Calculated properties

hydroxylated monoclinic HfO2(-111), with 2.3 terminal OH and 2.3 bridging OH per nm², Hf atom (bonded to 4 N and C, and to 2 O of the surface) of intact adsorbed Hf(NEtMe)4, coverage 0.76 per nm²
functional: r2SCAN on r2SCAN+rVV10 geometries
Bader charge of Hf (ground state): 2.47 e
Bader charge of Hf (with the core hole, counting its charge): 2.45 e
adsorbate's gain of Bader electrons with the core hole (which overstates the charge transfer): 0.28